According to r2SCAN, an O atom (bonded to 1 In, 1 Ga and 1 Zn; 2.72 Å from the defect) at an O vacancy (charge +2; the missing O was bonded to 2 In, 1 Ga and 1 Zn; nearest metals Zn at 2.5 Å, In at 2.5 Å, Ga at 2.7 Å, In at 2.8 Å and Zn at 3.1 Å) in InGaZnO$_4$ in the amorphous phase (remark: not checked against measurements; a learned potential made the glass; without the cell's charged background, about 0.2 eV higher per unit of positive charge; with the core hole its sign may differ) has an initial-state O 1s core-level binding energy shift relative to the O average in the defect-free film of 0.12 eV and an initial-state contribution to the O 1s binding energy shift, referenced to the same atom with no defect present of 0.06 eV.